DFT results

[r2SCAN+rVV10] free-standing ZrO2 slab (parent phase: antipolar orthorhombic Pbca, orientation: (210), cation layers: 8), indexing cell: 10.1 × 5.3 × 5.1 Å, adsorbates: none (remark: not checked against measurements): interlayer spacing between cation layers 1 and 2 (numbered from the surface, averaged over both faces) = 1.292 angstrom, interlayer spacing between cation layers 2 and 3 (numbered from the surface, averaged over both faces) = 2.244 angstrom, interlayer spacing between cation layers 3 and 4 (numbered from the surface, averaged over both faces) = 1.484 angstrom, interlayer spacing between cation layers 4 and 5 (numbered from the surface, averaged over both faces) = 2.133 angstrom
[r2SCAN+rVV10] free-standing HfO2 slab (parent phase: antipolar orthorhombic Pbca, orientation: (211), cation layers: 5), indexed to lattice parameters 10.0, 5.2 and 5.0 Å, clean slab with relaxed in-plane lattice vectors, areas of the bulk-truncated slab (remark: not checked against measurements): interlayer spacing between cation layers 1 and 2 (numbered from the surface, averaged over both faces) = 2.975 angstrom, interlayer spacing between cation layers 2 and 3 (numbered from the surface, averaged over both faces) = 2.967 angstrom
[r2SCAN+rVV10] a free-standing (011) film of 8 cation layers cut from polar orthorhombic (Pca21) Hf0.5Zr0.5O2, polar axis c, Hf and Zr in alternate planes, with 1 H2O taken up on each face and 1 × (H⁺ taken off on the positive face and H⁺ added on the negative face) per 37 Å² cell (remark: not checked against measurements): vertical distance from cation layer 1 to cation layer 2, counted from the surface with positive bound charge = 1.386 angstrom, vertical distance from cation layer 2 to cation layer 3, counted from the surface with positive bound charge = 1.979 angstrom, vertical distance from cation layer 3 to cation layer 4, counted from the surface with positive bound charge = 1.723 angstrom, vertical distance from cation layer 4 to cation layer 5, counted from the surface with positive bound charge = 1.835 angstrom, vertical distance from cation layer 5 to cation layer 6, counted from the surface with positive bound charge = 1.743 angstrom, vertical distance from cation layer 6 to cation layer 7, counted from the surface with positive bound charge = 1.856 angstrom